Calculated properties

Calculations on CH$_{3}$CH(ads) → CH$_{3}$(ads) + CH(ads) on mixed-terminated (Al/Ni) NiAl(110) with rev-vdW-DF2 (remark: this method missed its lab check) yield an activation barrier from the adsorbed reactant of 1.08 eV.